Simulation summary

1. rhombohedral yttrium oxide fluoride in R3̄m, zirconium on the yttrium site (Zr_{Y}): DD-RSH-CAM (remark: a further charge may be stable; this method missed its lab check) highest stable charge 1 e
2. tetragonal zirconium oxide, sodium at an interstitial site (Naᵢ): DD-RSH-CAM (remark: a lower state may be missing; a further charge may be stable; this method missed its lab check) highest stable charge 1 e, lowest stable charge 0.00 e
3. bixbyite indium sesquioxide, copper at an interstitial site (Cuᵢ): r²SCAN with HSE06 band edges (remark: a lower state may be missing; the carriers may be the host's own; a charge may not be stable) highest stable charge 3 e
4. 4H-SiC in P63mc, interstitial H: r²SCAN with HSE06 band edges (remark: a lower state may be missing) highest stable charge 1 e, lowest stable charge -1 e
5. cuprite (dicopper oxide), nickel on the copper site (Ni_{Cu}): HSE06 (remark: this method missed its lab check) highest stable charge 1 e
6. rutile TiO2 in P42/mnm, interstitial Pd: DD-RSH-CAM (remark: a further charge may be stable; a lower state may be missing; this method missed its lab check) highest stable charge 4 e, lowest stable charge 0.00 e
7. rutile magnesium difluoride in P4₂/mnm, silicon at an interstitial site (Siᵢ): DD-RSH-CAM (remark: a lower state may be missing; this method missed its lab check) highest stable charge 4 e, lowest stable charge -4 e
8. ZB indium(III) phosphide, iridium on the indium site (Ir_{In}): HSE06 (remark: a charge may not be stable) highest stable charge 2 e
9. tausonite (strontium titanium oxide), germanium on the strontium site (Ge_{Sr}): DD-RSH-CAM (remark: a further charge may be stable) highest stable charge 2 e, lowest stable charge 0.00 e
10. wurtzite cadmium(II) selenide, germanium on the selenium site (Ge_{Se}): DD-RSH-CAM (remark: a further charge may be stable) highest stable charge 4 e, lowest stable charge -1 e
11. alpha-quartz silicon dioxide, gadolinium on the silicon site (Gd_{Si}): r²SCAN with HSE06 band edges (remark: a charge may not be stable; the carriers may be the host's own; this method missed its lab check) highest stable charge 3 e
12. α-aluminum trifluoride, ruthenium on the aluminum site (Ru_{Al}): DD-RSH-CAM (remark: a further charge may be stable) highest stable charge 2 e, lowest stable charge -2 e
13. tetragonal BaTiO3 in P4mm, interstitial C: DD-RSH-CAM (remark: the perfect host is probably unstable at 0 K; a lower state may be missing; this method missed its lab check) highest stable charge 4 e
14. wurtzite AlN in P63mc, interstitial Li: HSE06 (remark: a lower state may be missing; a further charge may be stable; this method missed its lab check) highest stable charge 1 e, lowest stable charge 0.00 e
15. disilicon dinitride oxide (Si₂ON₂) in Cmc2₁, potassium on the silicon site (K_{Si}): r²SCAN with HSE06 band edges highest stable charge 2 e, lowest stable charge -3 e
16. ordered Ge₀.₂₅Si₀.₇₅ in P4̄m2, beryllium on the germanium site (Be_{Ge}), an ordered alloy: DD-RSH-CAM (remark: a further charge may be stable; this method missed its lab check) highest stable charge 0.00 e, lowest stable charge -2 e
17. α-Si3N4 in P31c, Ag on Si's site, on the 6c site with 4 N neighbours at a mean 1.74 Å: HSE06 highest stable charge 1 e, lowest stable charge -3 e
18. cubic aluminium arsenide, copper on the aluminum site (Cu_{Al}): DD-RSH-CAM (remark: a further charge may be stable; this method missed its lab check) highest stable charge 0.00 e, lowest stable charge -2 e
19. IGZO (ZnInGaO₄) in R3m, barium on the indium site (Ba_{In}): r²SCAN with HSE06 band edges (remark: a further charge may be stable; this method missed its lab check) highest stable charge 0.00 e, lowest stable charge -1 e
20. zincblende Ge₀.₅Si₀.₅ in F4̄3m, arsenic on the germanium site (As_{Ge}): DD-RSH-CAM (remark: a further charge may be stable; this method missed its lab check) highest stable charge 1 e, lowest stable charge 0.00 e
21. wurtzite gallium(III) nitride, titanium at an interstitial site (Tiᵢ): HSE06 (remark: a lower state may be missing; a further charge may be stable; this method missed its lab check) highest stable charge 4 e, lowest stable charge 0.00 e
22. an adatom of F on free-standing monolayer antimonene (buckled honeycomb): dielectric-dependent range-separated hybrid r²SCAN highest stable charge 1 e, lowest stable charge -1 e
23. cubic BAs in F-43m, interstitial Co: HSE06 (remark: a lower state may be missing; this method missed its lab check) highest stable charge 1 e, lowest stable charge 0.00 e
24. 1T-hafnium disulphide, niobium on the hafnium site (Nb_{Hf}): r²SCAN+rVV10 with HSE06 band edges (remark: this method missed its lab check) highest stable charge 1 e, lowest stable charge -1 e